crystal & symmetry & method & result \\
\hline
RhAu2Bi8 & C2/m & r2SCAN+rVV10 & per-atom electron population of the occupied Bi(6p) states 3.1; mean energy of the filled bismuth 6p states measured from the Fermi level -2.91 eV \\
C10H18Al2N2O12 & C2, monoclinic & r2SCAN+rVV10 & per-atom electron population of the occupied C(2p) states 2.5; normalized first moment of the occupied C 2p projected density of states about the VBM -4.95 eV; per-atom electron population of the occupied O(2p) states 4.9; normalized first moment of the occupied O 2p projected density of states about the VBM -3.16 eV \\
AlInCu4 & F-43m, cubic & r²SCAN & per-atom electron population of the occupied Cu(3d) states 9.7; mean energy of the filled copper 3d states measured from the Fermi level -3.14 eV; per-atom electron population of the occupied In(5s) states 1.1; mean energy of the filled indium 5s states measured from the Fermi level -6.18 eV; per-atom electron population of the occupied In(5p) states 2.6; mean energy of the filled indium 5p states measured from the Fermi level -3.98 eV \\
MnCrWTi & F-43m, cubic & r²SCAN & per-atom electron population of the occupied Ti(3d) states 2.9; mean energy of the filled titanium 3d states measured from the Fermi level -1.89 eV; per-atom electron population of the occupied W(5d) states 5.0; mean energy of the filled tungsten 5d states measured from the Fermi level -2.68 eV; per-atom electron population of the occupied Cr(3d) states 5.3; mean energy of the filled chromium 3d states measured from the Fermi level -1.68 eV \\
Ag4P2S7 & C2/c & r²SCAN & per-atom electron population of the occupied Ag(4d) states 9.9; normalized first moment of the occupied Ag 4d projected density of states about the VBM -2.98 eV; per-atom electron population of the occupied P(3p) states 2.8; per-atom electron population of the occupied S(3p) states 4.6; normalized first moment of the occupied S 3p projected density of states about the VBM -3.17 eV \\
Ti5BBi3 & P6_3/mcm, hexagonal & r²SCAN & per-atom electron population of the occupied Ti(3d) states 3.0; mean energy of the filled titanium 3d states measured from the Fermi level -1.90 eV; per-atom electron population of the occupied B(2p) states 2.6; mean energy of the filled boron 2p states measured from the Fermi level -2.93 eV; per-atom electron population of the occupied Bi(6s) states 1.6; mean energy of the filled bismuth 6s states measured from the Fermi level -12.20 eV \\
In4Ba7Ge9 & Fmm2, orthorhombic & r²SCAN & per-atom electron population of the occupied Ba(5p) states 6.0; mean energy of the filled barium 5p states measured from the Fermi level -13.94 eV; per-atom electron population of the occupied In(5s) states 1.2; mean energy of the filled indium 5s states measured from the Fermi level -5.79 eV; per-atom electron population of the occupied In(5p) states 2.3; mean energy of the filled indium 5p states measured from the Fermi level -3.26 eV \\
C9H13N3O5 & P21 & r2SCAN+rVV10 & per-atom electron population of the occupied C(2p) states 2.6; normalized first moment of the occupied C 2p projected density of states about the VBM -5.36 eV; per-atom electron population of the occupied H(1s) states 0.6; normalized first moment of the occupied H 1s projected density of states about the VBM -5.33 eV; per-atom electron population of the occupied O(2p) states 4.6; normalized first moment of the occupied O 2p projected density of states about the VBM -3.58 eV \\
PtFeMo3N & P2_13, cubic & r²SCAN & per-atom electron population of the occupied N(2p) states 4.0; mean energy of the filled nitrogen 2p states measured from the Fermi level -6.34 eV \\
Ga4Cu15Si & P4/mmm, tetragonal & r²SCAN & per-atom electron population of the occupied Cu(3d) states 9.7; mean energy of the filled copper 3d states measured from the Fermi level -3.49 eV; per-atom electron population of the occupied Ga(4s) states 1.3; mean energy of the filled gallium 4s states measured from the Fermi level -7.26 eV; per-atom electron population of the occupied Ga(4p) states 2.8; mean energy of the filled gallium 4p states measured from the Fermi level -4.16 eV \\
AlFeCoO4 & P4_122, tetragonal & r2SCAN+U & per-atom electron population of the occupied Co(3d) states 7.2; normalized first moment of the occupied Co 3d projected density of states about the VBM -2.78 eV; per-atom electron population of the occupied Fe(3d) states 5.6; normalized first moment of the occupied Fe 3d projected density of states about the VBM -6.31 eV; per-atom electron population of the occupied Al(3p) states 0.6; normalized first moment of the occupied Al 3p projected density of states about the VBM -4.98 eV \\
C10H8N4O14SYb2 & C2/c, monoclinic & r2SCAN+rVV10 & per-atom electron population of the occupied S(3p) states 1.2; normalized first moment of the occupied S 3p projected density of states about the VBM -6.50 eV \\
BaCaVO(PO4)2 & P21/c & r2SCAN+U & per-atom electron population of the occupied Ba(5p) states 6.0; normalized first moment of the occupied Ba 5p projected density of states about the VBM -11.39 eV; per-atom electron population of the occupied V(3d) states 3.0; normalized first moment of the occupied V 3d projected density of states about the VBM -3.29 eV; per-atom electron population of the occupied P(3p) states 1.0; normalized first moment of the occupied P 3p projected density of states about the VBM -6.04 eV \\
Mo5W4Nb & P4/mmm, tetragonal & r²SCAN & per-atom electron population of the occupied Nb(4d) states 4.1; mean energy of the filled niobium 4d states measured from the Fermi level -2.44 eV; per-atom electron population of the occupied W(5d) states 4.8; mean energy of the filled tungsten 5d states measured from the Fermi level -3.04 eV; per-atom electron population of the occupied Mo(4d) states 5.2; mean energy of the filled molybdenum 4d states measured from the Fermi level -2.85 eV \\
Sn4Pt4Sc3 & Immm, orthorhombic & r²SCAN & per-atom electron population of the occupied Sc(3d) states 1.8; mean energy of the filled scandium 3d states measured from the Fermi level -1.96 eV; per-atom electron population of the occupied Pt(5d) states 9.1; mean energy of the filled platinum 5d states measured from the Fermi level -3.70 eV; per-atom electron population of the occupied Sn(5s) states 1.4; mean energy of the filled tin 5s states measured from the Fermi level -8.29 eV \\
Ga6CuNi & Cmmm, orthorhombic & r²SCAN & per-atom electron population of the occupied Ga(4p) states 2.1; mean energy of the filled gallium 4p states measured from the Fermi level -3.92 eV \\
C4H10CaN8O6 & P-1, triclinic & r2SCAN+rVV10 & per-atom electron population of the occupied C(2p) states 2.1; normalized first moment of the occupied C 2p projected density of states about the VBM -6.24 eV; per-atom electron population of the occupied O(2p) states 5.0; normalized first moment of the occupied O 2p projected density of states about the VBM -4.21 eV; per-atom electron population of the occupied N(2p) states 3.2; normalized first moment of the occupied N 2p projected density of states about the VBM -4.94 eV \\
Bi2ZnTiO6 & I4mm & r²SCAN & per-atom electron population of the occupied Bi(6s) states 1.8; normalized first moment of the occupied Bi 6s projected density of states about the VBM -8.76 eV; per-atom electron population of the occupied Bi(6p) states 1.3; normalized first moment of the occupied Bi 6p projected density of states about the VBM -3.89 eV; per-atom electron population of the occupied Zn(3d) states 9.9; normalized first moment of the occupied Zn 3d projected density of states about the VBM -4.51 eV \\
BaMnUO6 & P312 & r2SCAN+U & per-atom electron population of the occupied Ba(5p) states 5.9; normalized first moment of the occupied Ba 5p projected density of states about the VBM -10.35 eV; per-atom electron population of the occupied Mn(3d) states 4.8; normalized first moment of the occupied Mn 3d projected density of states about the VBM -3.65 eV; per-atom electron population of the occupied U(6d) states 1.7; normalized first moment of the occupied U 6d projected density of states about the VBM -3.38 eV \\
Zn2Cu4Mg & I4/mmm, tetragonal & r²SCAN & per-atom electron population of the occupied Cu(3d) states 9.8; mean energy of the filled copper 3d states measured from the Fermi level -3.23 eV; per-atom electron population of the occupied Zn(3d) states 10; mean energy of the filled zinc 3d states measured from the Fermi level -7.71 eV \\
Ba8As5I & I-4, tetragonal & r2SCAN+rVV10 & per-atom electron population of the occupied Ba(5p) states 6.0; normalized first moment of the occupied Ba 5p projected density of states about the VBM -13.22 eV; per-atom electron population of the occupied As(4s) states 1.8; normalized first moment of the occupied As 4s projected density of states about the VBM -8.75 eV; per-atom electron population of the occupied As(4p) states 5.0; normalized first moment of the occupied As 4p projected density of states about the VBM -0.81 eV \\
PdHf2Sb & P2_1/m, monoclinic & r²SCAN & per-atom electron population of the occupied Sb(5p) states 3.7; mean energy of the filled antimony 5p states measured from the Fermi level -4.04 eV \\
C20H14Cl2N2 & P-1, triclinic & r2SCAN+rVV10 & per-atom electron population of the occupied Cl(3p) states 5.1; normalized first moment of the occupied Cl 3p projected density of states about the VBM -3.18 eV \\
Ag3Au5 & P-1 & r²SCAN & per-atom electron population of the occupied Ag(4d) states 9.9; mean energy of the filled silver 4d states measured from the Fermi level -4.59 eV; per-atom electron population of the occupied Au(5d) states 9.8; mean energy of the filled gold 5d states measured from the Fermi level -4.25 eV \\
BiK3Br6 & P2_1/c, monoclinic & r2SCAN+rVV10 & per-atom electron population of the occupied K(3p) states 6.0; normalized first moment of the occupied K 3p projected density of states about the VBM -11.95 eV; per-atom electron population of the occupied Bi(6s) states 2.0; normalized first moment of the occupied Bi 6s projected density of states about the VBM -9.05 eV; per-atom electron population of the occupied Bi(6p) states 2.0; per-atom electron population of the occupied Br(4p) states 5.6 \\
Sc8La7CaO24 & Pm, monoclinic & r²SCAN & per-atom electron population of the occupied O(2p) states 4.9; mean energy of the filled oxygen 2p states measured from the Fermi level -1.43 eV \\
AlBa2SbS5 & Pnma, orthorhombic & r2SCAN+rVV10 & per-atom electron population of the occupied S(3p) states 5.0; normalized first moment of the occupied S 3p projected density of states about the VBM -1.75 eV \\
C3H9ClN2O2 & P2_1, monoclinic & r2SCAN+rVV10 & per-atom electron population of the occupied N(2p) states 4.0; normalized first moment of the occupied N 2p projected density of states about the VBM -6.04 eV; per-atom electron population of the occupied Cl(3p) states 5.7; normalized first moment of the occupied Cl 3p projected density of states about the VBM -0.53 eV \\
UCuKSe4 & P2_1/m, monoclinic & r2SCAN+rVV10 & per-atom electron population of the occupied K(3p) states 6.0; mean energy of the filled potassium 3p states measured from the Fermi level -13.61 eV; per-atom electron population of the occupied Cu(3d) states 9.6; mean energy of the filled copper 3d states measured from the Fermi level -2.49 eV; per-atom electron population of the occupied U(6d) states 2.6; per-atom electron population of the occupied U(5f) states 2.8 \\
Al2CuPt4Y & R-3m, rhombohedral & r²SCAN & per-atom electron population of the occupied Al(3p) states 2.2; mean energy of the filled aluminum 3p states measured from the Fermi level -4.09 eV \\
In2ZnCl4 & P2_1/m, monoclinic & r2SCAN+rVV10 & per-atom electron population of the occupied Zn(3d) states 10; normalized first moment of the occupied Zn 3d projected density of states about the VBM -6.15 eV; per-atom electron population of the occupied In(5s) states 1.9; normalized first moment of the occupied In 5s projected density of states about the VBM -1.98 eV; per-atom electron population of the occupied In(5p) states 0.8; per-atom electron population of the occupied Cl(3p) states 5.5 \\
Hf2TiSe4 & C2/m & r²SCAN & per-atom electron population of the occupied Hf(5d) states 3.0; per-atom electron population of the occupied Ti(3d) states 2.9; mean energy of the filled titanium 3d states measured from the Fermi level -1.85 eV; per-atom electron population of the occupied Se(4p) states 4.5; mean energy of the filled selenium 4p states measured from the Fermi level -4.42 eV \\